DFT results

Within r2SCAN meta-GGA, the Σ99 (557)[1-10] symmetric tilt grain boundary in diamond-cubic Si (remark: from thin grains and few k-points, so it can be tenths of an eV off; a lower structure may exist; the cell has a built-in field; may depend on the cell's size) is found to have a theoretical band gap of 0.97 eV.